Calculated properties

crystal & symmetry & case & method & result \\
\hline
Nb2V3Fe & R-3m & - & PBEsol & elastic tensor component C$_{33}$ 322.4 GPa; elastic tensor component C$_{44}$ 81.09 GPa; ν (Hill average) 0.340; aggregate compressional wave velocity V$_P$ 6.451 km/s; polycrystalline transverse sound velocity 3.178 km/s; θ$_D$ from elastic constants 439.2 K \\
WSi & P4/nmm & +1% uniaxial strain along [100] & HSE06 & volume per atom 14 Å³/atom \\
BeMg$_3$Te$_4$ & P$\bar{4}$3m & - & BLYP & volume per atom 33 Å³/atom \\
Ba$_2$O$_6$RhV & Fm$\bar{3}$m & - & HSE06 & ν (Hill average) 0.276; aggregate compressional wave velocity V$_P$ 6.622 km/s; polycrystalline transverse sound velocity 3.682 km/s; θ$_D$ from elastic constants 529.7 K \\